Simulation summary

1. 4H-carborundum, Mg_Si-V_C, 4H polytype, charge +1, spin 1/2, on the hexagonal site of Si and the quasi-cubic site of C, about C1 symmetry, nucleus: C with 3 Si at 1.82 to 1.84 Å and 1 Mg at 2.09 Å, 3.39 Å from the atom with the most spin: DFT-HSE06 isotropic ¹³C hyperfine coupling a 10.9 MHz, axial ¹³C hyperfine coupling b (A∥ = a + 2b) 6.39 MHz, net spin on the atom (in its Voronoi cell) 0.062 electrons, net s spin on the atom (in its PAW sphere) 0.003 electrons, net p spin on the atom (in its PAW sphere) 0.035 electrons
2. C (carbon) (space group Fd-3m, cubic), C_i, charge +1, spin 1/2, about D2 symmetry, nucleus: C with 4 C at 1.50 to 1.55 Å, 3.53 Å from the atom with the most spin, mean of 4 alike: r²SCAN on HSE06 geometries (remark: in a test radical the isotropic part was over 25% off the all-electron value) isotropic ¹³C hyperfine coupling a 10.7 MHz, axial ¹³C hyperfine coupling b (A∥ = a + 2b) 1.24 MHz